First-principles data

According to HSE06 on r2SCAN geometries, an O atom (bonded to 3 In; 3.64 Å from the defect) at interstitial H (charge -1; as a hydroxyl; nearest metals Ga at 2.6 Å, Zn at 2.6 Å, Ga at 2.7 Å, Zn at 2.7 Å and In at 3.0 Å) in amorphous InGaZnO4 (cooled at 270 K/ps) (remark: such values missed their lab check; a learned potential made the glass; it may ionize in a larger cell; metals trap two of the electrons, and in HSE06 such forms are almost never as stable as charge +1; includes a lasting rearrangement of the glass) has a quadrupole coupling C_Q of ¹⁷O of 5.72 MHz.